With RPBE, we obtain for a single Ru adatom on Ni(1 ML, pseudomorphic)/Co(0001) (remark: the added element's arrangement is assumed) a distance to the closest Ni atom at the energetically most favorable site of 2.37 angstrom, a height h at the preferred adsorption site, above the top atom of the clean surface of 1.84 angstrom, a Bader charge at the most stable site of 0.01 e, an adatom local spin magnetic moment, magnitude, by Hirshfeld analysis at the energetically most favorable site of 2.38 μ_B and a hcp-hollow energy minus fcc-hollow energy of -0.083 eV.
Calculations on a single Co adatom on the Ni(111) surface with RPBE yield a dTS(ad–Ni), shortest, lowest-barrier hop of 2.23 angstrom, a transition-state height above the clean surface's topmost atom, for the lowest-barrier hop of 1.74 angstrom, a net Bader charge at the saddle point of the lowest-energy hopping path of 0.19 e and an absolute Hirshfeld spin moment of the adatom at the saddle point of the easiest hop of 2.24 μ_B.
With DFT-PBEsol, we obtain for an individual Rh ad-atom on Rh(111) whose topmost layer has one in four atoms replaced by Ni (remark: functionals disagree on its spin; the added element's arrangement is assumed) a distance to the closest Ni atom at the energetically most favorable site of 2.32 angstrom, a height h at the preferred adsorption site, above the top atom of the clean surface of 1.60 angstrom, a Bader charge at the most stable site of -0.04 e and an adatom local spin magnetic moment, magnitude, by Hirshfeld analysis at the energetically most favorable site of 0.44 μ_B.
With DFT-PBEsol, we obtain for a single Ni adatom on two layers of pseudomorphic Ni on Cu(100) (remark: the added element's arrangement is assumed) a dTS(ad–Ni), shortest, lowest-barrier hop of 2.17 angstrom, a transition-state height above the clean surface's topmost atom, for the lowest-barrier hop of 1.59 angstrom, a net Bader charge at the saddle point of the lowest-energy hopping path of 0.07 e and an absolute Hirshfeld spin moment of the adatom at the saddle point of the easiest hop of 0.88 μ_B.